DFT results

1. In2TeS(100) surface [Pmn21, no. 31], 8.4 Å film: PBE electron affinity 4.37 eV